Calculated properties

1. Ti5Cu4Pt [P4/mmm]: DFT (PBEsol) magnetic moment per atom 0.21 Bohr magnetons per atom